First-principles data

GaAs (F-43m, No. 216), constant hydrostatic P = 4 GPa, tension ∥ [100], other σij relaxed, σ and ε referenced to the state under P alone by PBEsol → σ_true (tension, ε = 1%) 0.83 GPa, σ_true (tension, ε = 2.5%) 2.12 GPa, σ_true (tension, ε = 5%) 4.43 GPa, σ_true (tension, ε = 7.5%) 6.83 GPa, σ_true (tension, ε = 10%) 9.29 GPa, σ_true (tension, ε = 12.5%) 11.7 GPa
Rh (Fm-3m, No. 225), under uniaxial tension along [111], all other stress components relaxed by PBEsol → σ_true (tension, ε = 1%) 5.01 GPa, σ_true (tension, ε = 2.5%) 11.8 GPa, σ_true (tension, ε = 5%) 21.5 GPa, σ_true (tension, ε = 7.5%) 29.0 GPa
AlN (P63mc), ordered alloy with Sn on 1 of 8 Al sites, wurtzite structure, neutral Al7SnN8 cell of symmetry P3m1, in tension along [0001], other stresses relaxed by r2SCAN (remark: run without spin, though a magnetic state lies lower at the highest stress) → σ_true (tension, ε = 11.9%) 29.8 GPa, σ_true (tension, ε = 12.5%) 29.3 GPa
SiO2 (P3121), α-quartz structure, in tension along [10-10], other stresses relaxed by RPBE (remark: past the peak, where the crystal may have given way) → σ_true (tension, ε = 38.1%) 50.6 GPa
Ge (Fd-3m, No. 227), strained along the (100) plane normal, no lateral cell relaxation by PBEsol → σ_true (tension, ε = 1.2%) 1.34 GPa, σ_true (tension, ε = 3%) 3.28 GPa, σ_true (tension, ε = 6%) 6.21 GPa, σ_true (tension, ε = 9%) 8.77 GPa, σ_true (tension, ε = 12%) 10.9 GPa, σ_true (tension, ε = 15%) 12.6 GPa
Mo (Im-3m, No. 229), strained along the (111) plane normal, no lateral cell relaxation by PBEsol (remark: past the first instability in r2SCAN) → σ_true (tension, ε = 51%) 45.1 GPa
Si (Fd-3m, No. 227), constant hydrostatic P = 8 GPa, tension ∥ [111], other σij relaxed, σ and ε referenced to the state under P alone by PBEsol → σ_true (tension, ε = 22.5%) 25.7 GPa
TaLiO3 (R3c, No. 161), structure type LiNbO3, tensile axis ∥ [10-11], other σij = 0 by RPBE (remark: the structure may change to another form before the highest stress; past the first instability in r2SCAN) → σ_true (tension, ε = 13.1%) 8.88 GPa, σ_true (tension, ε = 13.8%) 9.08 GPa, σ_true (tension, ε = 15%) 9.30 GPa, σ_true (tension, ε = 16%) 9.46 GPa, σ_true (tension, ε = 17.5%) 9.24 GPa, σ_true (tension, ε = 20%) 8.41 GPa
Cu (Fm-3m, No. 225), constant hydrostatic P = 4 GPa, tension ∥ [100], other σij relaxed, σ and ε referenced to the state under P alone by PBEsol (remark: past the first instability in r2SCAN) → σ_true (tension, ε = 40%) 33.4 GPa, σ_true (tension, ε = 42.5%) 33.2 GPa, σ_true (tension, ε = 45%) 32.8 GPa, σ_true (tension, ε = 47.5%) 32.2 GPa
Ir (Fm-3m, No. 225), relaxed [111] tensile loading at a fixed hydrostatic pressure of −2 GPa, stress and strain measured from equilibrium at that pressure by r2SCAN (remark: past the first instability in r2SCAN) → σ_true (tension, ε = 7.5%) 36.3 GPa, σ_true (tension, ε = 10%) 43.1 GPa, σ_true (tension, ε = 12.5%) 46.9 GPa, σ_true (tension, ε = 15%) 48.3 GPa, σ_true (tension, ε = 17.5%) 48.6 GPa, σ_true (tension, ε = 20%) 48.1 GPa
InP (F-43m, No. 216), constant hydrostatic P = 8 GPa, tension ∥ [111], other σij relaxed, σ and ε referenced to the state under P alone by r2SCAN → σ_true (tension, ε = 15%) 18.2 GPa, σ_true (tension, ε = 17.5%) 20.3 GPa, σ_true (tension, ε = 20%) 21.8 GPa, σ_true (tension, ε = 22.5%) 22.5 GPa, σ_true (tension, ε = 23.8%) 22.6 GPa, σ_true (tension, ε = 25%) 22.5 GPa
Al (Fm-3m), under a constant hydrostatic pressure of 8 GPa, in tension along [111], other stresses relaxed, stress and strain counted from the hydrostatic state by RPBE (remark: past the first instability in r2SCAN) → σ_true (tension, ε = 35%) 18.0 GPa, σ_true (tension, ε = 37.5%) 18.0 GPa, σ_true (tension, ε = 40%) 18.0 GPa, σ_true (tension, ε = 42.5%) 17.9 GPa, σ_true (tension, ε = 45%) 17.7 GPa, σ_true (tension, ε = 47.5%) 17.5 GPa
WSi2 (I4/mmm, No. 139), C11b-type, uniaxial deformation normal to the (110) plane, zero transverse strain by PBEsol (remark: past the first instability in r2SCAN) → σ_true (tension, ε = 12%) 36.3 GPa, σ_true (tension, ε = 15%) 39.9 GPa, σ_true (tension, ε = 18%) 42.2 GPa, σ_true (tension, ε = 21%) 43.3 GPa, σ_true (tension, ε = 24%) 43.4 GPa, σ_true (tension, ε = 27%) 42.8 GPa
AlAs (F-43m, No. 216), under uniaxial tension along [111], all other stress components relaxed by RPBE → σ_true (tension, ε = 15%) 12.1 GPa, σ_true (tension, ε = 16.2%) 12.1 GPa, σ_true (tension, ε = 17.5%) 12.1 GPa, σ_true (tension, ε = 20%) 11.3 GPa
TiSi2 (Fddd, No. 70), C54-type structure, setting with b < a < c, [001] tensile loading, remaining stresses relaxed to zero by PBEsol → σ_true (tension, ε = 1%) 4.01 GPa, σ_true (tension, ε = 2.5%) 9.35 GPa, σ_true (tension, ε = 5%) 16.3 GPa, σ_true (tension, ε = 7.5%) 21.9 GPa
MoSi2 (I4/mmm, No. 139), C11b structure, uniaxial tension along [101], all other stress components relaxed by RPBE (remark: past the first instability in r2SCAN) → σ_true (tension, ε = 12.5%) 32.1 GPa, σ_true (tension, ε = 15%) 33.1 GPa, σ_true (tension, ε = 17.5%) 32.6 GPa, σ_true (tension, ε = 20%) 30.6 GPa